Formula; Space group; Case; Method; a [Å]; Unit-cell parameter c [Å]; Theoretical density [g cm⁻³]; Mean NN distance [Å]; Shortest O–neighbor distance in the first coordination shell [Å]; Maximum first-shell O–neighbour separation r_max [Å]
trigonal Mg₂O₃Zn; #164; -1% biaxial strain in the (0001) plane; PBEsol; 3.442; 12.88; 4.070; 1.988; 1.987; 2.212